DFT results

Ru2MnSn in Fm-3m by DFT-r2SCAN → incompressibility 204 GPa